First-principles data

When PdZrSc2O [No. 123] is calculated with r2SCAN meta-GGA, the imaginary part of the interband dielectric function at 0.5 eV is 38, the imaginary part of the interband dielectric function at 0.75 eV is 30, the imaginary part of the interband dielectric function at 1 eV is 27, the imaginary part of the interband dielectric function at 1.25 eV is 20, the imaginary part of the interband dielectric function at 1.5 eV is 18 and the imaginary part of the interband dielectric function at 2 eV is 16.
When IrSr3O6 [No. 148] is calculated with r²SCAN shifted to the HSE06 gap, the refractive index n (λ → ∞) is 2.15, the electronic part of the relative permittivity (εel) is 4.62, the refractive index at 589 nm is 2.42, the long-wavelength Δn is 0.067, the 589 nm birefringence is 0.153 and the direct absorption edge (α = 1 μm⁻¹) is 2.26 eV.
We ran r²SCAN+rVV10 on C12H10CdCl2N2O6 [P21/c] and found that its shortest H–O distance is 0.98 Å, its shortest H–C distance is 1.08 Å, its shortest C–O distance is 1.24 Å, its shortest N–C distance is 1.33 Å, its C–C nearest-neighbor distance is 1.39 Å and its shortest C–Cl distance is 1.73 Å.
When Al3PdHf3 [No. 63] is calculated with r2SCAN meta-GGA, the imaginary part of the interband dielectric function at 0.5 eV is 48, the imaginary part of the interband dielectric function at 0.75 eV is 36, the imaginary part of the interband dielectric function at 1 eV is 28, the imaginary part of the interband dielectric function at 1.25 eV is 29, the imaginary part of the interband dielectric function at 1.5 eV is 24 and the imaginary part of the interband dielectric function at 2 eV is 15.
When GaNb5 [No. 65] is calculated with r2SCAN meta-GGA, the elastic shear modulus is 54.1 GPa, the elastic modulus is 147 GPa, the Poisson coefficient is 0.36, the calculated density is 8.46 g cm⁻³, the K is 171 GPa and the elastic anisotropy index Aᵁ is 0.28.
When Y4TeSeS2 [No. 10] is calculated with r2SCAN meta-GGA, the spectral width of the indefinite-permittivity range is 0.75 eV and the mean ε2 over 800–2500 nm (interband only, no Drude term) is 24.
We ran r2SCAN meta-GGA on PtIr2La5 [No. 63] and found that its average QTAIM charge of La is 1.22 e, its average QTAIM charge of Ir is -2.10 e and its average QTAIM charge of Pt is -1.93 e.
When MgCo6As2P2 [Amm2] is calculated with r2SCAN meta-GGA, the total magnetic moment per atom is 0.0 μ_B/atom.
When Pd2La2GeAs [No. 187] is calculated with r2SCAN meta-GGA, the shortest Pd–As distance is 2.52 Å, the shortest Pd–Ge distance is 2.52 Å and the shortest La–Pd distance is 3.26 Å.
We ran r2SCAN meta-GGA on Ir3MgB2 [No. 191] and found that its optical reflectivity R at 450 nm is 46 %, its optical reflectivity R at 550 nm is 45 %, its optical reflectivity R at 633 nm is 41 % and its optical reflectivity R at 650 nm is 39 %.
When Ir5Ni2Co2 [No. 12] is calculated with r2SCAN meta-GGA, the bare plasma frequency ωpl is 4.02 eV, the root-mean-square Fermi velocity is 2.79 ×10⁵ m/s, the product of resistivity and mean free path is 9.99 ×10⁻¹⁶ Ω m², the minimum plasma energy ħω_p is 3.23 eV, the maximum plasma frequency is 4.50 eV and the ρλ product along the best axis is 8.49 ×10⁻¹⁶ Ω m².
When NbAg3S4 [No. 215] is calculated with HSE06 hybrid DFT, the calculated minimum direct band gap is 2.89 eV and the calculated Eg^SOC is 2.51 eV.